DFT results

alpha-SnO in No. 129; r2SCAN+rVV10; electronic DOS at the Fermi energy 0.018 per eV per atom
TbPt₂Sn in No. 194; r2SCAN; electronic DOS at the Fermi energy 0.45 per eV per atom
Y₂Ni₄Ga₃ in No. 64; r2SCAN; electronic DOS at the Fermi energy 0.55 per eV per atom
Ba2Rh3InSn4 in P-4m2; r2SCAN; electronic DOS at the Fermi energy 0.68 per eV per atom
La₂AuAl₂ in No. 12; r2SCAN; electronic DOS at the Fermi energy 0.79 per eV per atom
LaTiN₂ in No. 129; r2SCAN; electronic DOS at the Fermi energy 0.33 per eV per atom
LaRhPt in No. 74; r2SCAN; electronic DOS at the Fermi energy 0.65 per eV per atom
Rb₂KCu₂Cl₇ in No. 139; r2SCAN+U+rVV10; electronic DOS at the Fermi energy 0.15 per eV per atom
IrCu₂ in No. 164; r2SCAN; electronic DOS at the Fermi energy 0.65 per eV per atom
Ba₂Ir₃AgSn₄ in No. 115; r2SCAN; electronic DOS at the Fermi energy 0.70 per eV per atom
LaNiSn₃ in No. 107; r2SCAN; electronic DOS at the Fermi energy 0.26 per eV per atom
KMo₃S₃ in No. 176; r2SCAN; electronic DOS at the Fermi energy 0.007 per eV per atom